With PBE+D3(BJ), we obtain for MgCdZn2Si2O8 (space group No. 12) (remark: doubtful: it includes the strain energy of another functional's geometry) a mixing enthalpy with respect to Imma MgZnSiO4 and Imma CdZnSiO4 of 18.16 meV/atom.